Simulation summary

Calculations on Pb3SSe2 [Immm] with DFT-PBEsol (remark: doubtful: it includes the strain energy of another functional's geometry) yield an E_form of -0.54 eV per atom.

With DFT-PBEsol, we obtain for NaCrMoS4 [P2/m] (remark: doubtful: it includes the strain energy of another functional's geometry) an E_form of -0.77 eV per atom.

With PET-OMat-S (machine-learned potential), we obtain for BiVSe4 [P21/m] (started as P21) a bulk modulus K of 5 GPa.

Calculations on cubic WO3 (ε_[001] = -2%, uniaxial) with MACE-MPA-0 (machine-learned potential) yield an elastic strain energy of 10.22 meV per atom and a uniaxial stress (tension positive) of -11.74 GPa.

With DFT-PBEsol, we obtain for ideal beta-cristobalite GeO2 a theoretical bandgap of 2.63 eV. As measured, GeO2 (rutile, P42/mnm) has an optical gap of 5.35 eV (direct-allowed transition).

Calculations on Li2MnCoAs2 [P-4m2] (+1.6% uniaxial strain along [100]) with MACE-MPA-0 (machine-learned potential) yield an elastic strain energy of 1.094 meV per atom and a uniaxial stress (tension positive) of 1.482 GPa.

With DFT-PBEsol, we obtain for orthorhombic GeSb2S2Te2 [Imm2] an E_form of -0.08 eV per atom.

Calculations on rhombohedral LiBiO3 [R-3] (with the lattice vectors of LiNbO3) with HSE06@PBE yield a theoretical direct gap Eg,dir of 3.010 eV. In experiments on unstrained LiBiO3 (Pccn), the optical gap is 1.8 eV (diffuse reflectance).

Calculations on Ru4Sn3Si [R3] with PET-OMat-S (machine-learned potential) yield a minimum optical phonon frequency ω_min at the Γ point (imaginary modes negative) of 92.00 cm⁻¹.

Calculations on PbSnTe2 [R-3m] with DFT-PBEsol yield a minimum optical phonon frequency ω_min at the Γ point (imaginary modes negative) of 36.25 cm⁻¹.

Calculations on monoclinic ordered Cd0.5Zn0.5Se [Cm] (-2.4% biaxial strain parallel to (001), zero out-of-plane strain) with Stillinger-Weber (force field) yield an elastic strain energy of 13.52 meV per atom and a mean in-plane stress σ∥ (positive = tensile) of -3.695 GPa.

With DFT-r2SCAN, we obtain for orthorhombic Na3PS2Se2 [Fmm2] a theoretical bandgap of 2.00 eV.

Calculations on monoclinic TaPtSe4 [C2/m] (at p = 4 GPa) with PBE+D3(BJ) yield a distance from tantalum to the furthest atom in its first coordination sphere of 2.575 Å and a change in cell volume of -7.489 %.

Calculations on rhombohedral ScBi2GaO6 [R3] (ε_[0001] = -1%, uniaxial) with DFT-PBEsol yield a mean atomic volume of 12.7 Å^3/atom.

Calculations on MoSi2-type OsAl2 (ε_biax = +1.6% in the (001) plane) with DFT-r2SCAN yield an elastic strain energy of 8.664 meV per atom and a mean in-plane stress σ∥ (positive = tensile) of 6.140 GPa.

Calculations on trigonal TaNb2P3 [P-3m1] with DFT (LDA) yield a near-Fermi-level density of states (DOS, window half-width ≈ 0.2 eV) of 0.693 states/eV per atom.